DFT results

- bond scission of adsorbed CH3C(CH)NCCH3 that gives CH3C(CH)N* and CH3C* on the Si-terminated (111) surface of CoSi2: r2SCAN+rVV10//rev-vdW-DF2 (remark: the same calculation in rev-vdW-DF2 missed its lab check) energy barrier for the surface reaction from the adsorbed initial state 0.96 eV
- Cu_Mo defect 1.5 Å beneath the Si-terminated (110) surface of Mo3Si, optimized geometry has Cu off its nominal site: RPBE on rescaled rev-vdW-DF2 geometries (remark: the same calculation in rev-vdW-DF2 missed its lab check on pure metals) substitution energy of Cu for Mo relative to bulk Cu and bulk Mo 1.20 eV, E_seg (vs. equivalent site 4.1 Å deep, negative when this site is preferred) -0.50 eV
- gaseous GeCl3(OMe), name: trichloro(methoxy)germane: ωB97M-V without VV10//ωB97X-D3(BJ) μ 1.62 D
- amorphous In-Ga-Zn oxide (In:Ga:Zn = 2:1:3), O atom (bonded to 2 In and 2 Zn; to 2 In and 1 Zn without the defect; 3.13 Å from the defect) at an O vacancy holding one H (charge +1; as H on metal; the missing O was bonded to 2 In and 2 Zn; nearest metals In at 1.9 Å, Zn at 1.9 Å, In at 2.4 Å, Zn at 2.4 Å and Zn at 3.7 Å): HSE06 on r2SCAN geometries (remark: such values missed their lab check; a learned potential made the glass; the sign means little, as η is near 1) ¹⁷O quadrupolar coupling constant C_Q 3.44 MHz
- clean Mo(110), MoO2Cl2 adsorbed on a full inhibitor layer of methoxytrimethylsilane (bound by SiMe3(OMe) → SiC4H11O* + ½ H2; 2.6 per nm²), less one molecule per cell,, A = 1.54 nm², P = 10 Pa: transition-state theory on r2SCAN+rVV10 (remark: not checked against measurements; with estimated vibrations) lg θeq for molecular adsorption at 400 °C, with no reactions considered 0.0
- gas-phase ion-pair formation e⁻ + BCl2(OMe) → BCl(OMe)⁺ + Cl⁻ + e⁻: r2SCAN-D4//ωB97X-D3(BJ) (remark: not checked against measurements) thermochemical threshold Eth(0 K) 8.19 eV
- amorphous Si3N4 with 4.3 NH2 and 4.3 NH per nm², reaction N-H* + Ru(tmm)(CO)3 → N-Ru(CO)3(tmm·H)* (Ru(tmm)(CO)3 = tricarbonyl(trimethylenemethane)ruthenium) at a full inhibitor layer of butanoic acid (bound by nPrCOOH + NH2* → C4H7O2* + NH3; 4.3 per nm²), less one molecule per cell,, 1.16 nm² cell: ωB97M-V//r2SCAN+rVV10 (remark: not checked against measurements; its edge-sharing tetrahedra may be unusually reactive; one patch of a glass that a learned potential made; the slab has a lower form) energy change of reaction from isolated reactants to adsorbed products 1.08 eV
- a-HfO2 slab with 6.7 surface OH per nm², reaction [C4H9S]* + Hf(NEtMe)4 → NEtMe* + [C4H9S]Hf(NEtMe)3 (Hf(NEtMe)4 = tetrakis(ethylmethylamido)hafnium) at a full inhibitor layer of butanethiol (bound by BuSH + OH* → C4H9S* + H2O; 3.3 per nm²), surface cell area 1.19 nm²: HSE06-D3(BJ)//r2SCAN+rVV10 (remark: not checked against measurements; one patch of a glass that a learned potential made) energy change of reaction from isolated reactants to adsorbed products -0.50 eV, net reaction energy with reactants and products at infinite separation 0.21 eV
- single interstitial Ir atom in a-W4N, largest interstitial voids as initial sites, relaxed, arithmetic mean over sites: PBEsol on r2SCAN geometries (remark: not checked against measurements; a learned potential made the glass) dissolution energy relative to bulk Ir 0.07 eV
- gaseous ZnH(NEt2), name: (diethylamido)hydridozinc: ωB97X-D3(BJ) net atomic charge of zinc in the Hirshfeld scheme 0.40 e, Hirshfeld charge of the lone H atom attached to the central Zn atom -0.17 e, Hirshfeld charge on the NEt2 ligand -0.23 e
- NiAl(110) slab with one Sb atom substituted at the Ni site 0.2 Å below its Al/Ni-terminated surface, optimized geometry has Sb off its nominal site: rev-vdW-DF2 (remark: this method missed its lab check on pure metals) Sb_Ni defect formation energy with chemical potentials from gas-phase SbH3 minus 3/2 H2 for Sb and the ferromagnetic elemental solid for Ni -1.38 eV, E_seg (vs. equivalent site 4.2 Å deep, negative when this site is preferred) -4.05 eV
- Hf0.5Zr0.5O2:Mg,W (3.12 and 3.12 cat%, respectively) in the monoclinic P21/c phase, fully relaxed, single Hf15Zr15MgWO64 SQS: hybrid DFT (HSE06) εr^S (static, mean) 18.6, lowest principal static κ at fixed strain 15.5, intermediate principal value of the clamped static dielectric tensor 19.3, maximum principal static dielectric constant, strain-clamped 21.1
- 2×1-reconstructed Si(100) slab with both atoms of every dimer singly Cl-terminated, O atom (in CH2O2; bonded to H and C) of reacted HCOOH (inserted into a surface Si-Si bond), 0.85 nm⁻² coverage: r2SCAN on r2SCAN+rVV10 geometries (remark: other products may be lower) ground-state partial charge on O from Bader analysis -1.20 e, atoms-in-molecules (AIM) charge on O with the core vacancy present and its charge counted -0.73 e, Bader electrons gained by the adsorbate upon core-hole creation (overestimates the charge transfer) 0.27
- gaseous CuCl(C2H4), name: chloro(ethylene)copper: ωB97M-V//ωB97X-D3(BJ) C(2p) character of the attached electron's orbital at the anion's equilibrium geometry 78 %, Cu(4s) character of the attached electron's orbital at the anion's equilibrium geometry 11 %, portion of the geometry-optimised anion's extra-electron orbital falling outside the shells occupied in the free atoms 5 %, root-mean-square radius of the excess electron's orbital at the optimized anion geometry 2.0 angstrom
- cubic AlSb, aluminum-site germanium: DD-RSH-CAM (remark: this method missed its lab check on levels) free-to-bound emission linewidth at 300 K (hole capture in charge state 0) 0.22 eV
- aqueous equilibrium [WO3(OH)]⁻ + HF + H2O ⇌ [WO2F(OH)2(H2O)]⁻: r2SCAN-D4/SMD//B3LYP-D4 with no outer waters (remark: not checked against measurements, and ωB97M-V/SMD's mean absolute error on binding constants is 8.1 log units) log Keq at 25 °C 6.5